DFT results

When SrPbZnSb2 [Cmc2_1] is calculated with optPBE-vdW, the optical reflectivity at a wavelength of 589 nm is 56.03 %, the n at 589 nm is 4.303, the absorption index k at 589 nm is 3.321, the n at 193 nm is 0.565 and the absorption index k at 193 nm is 1.826.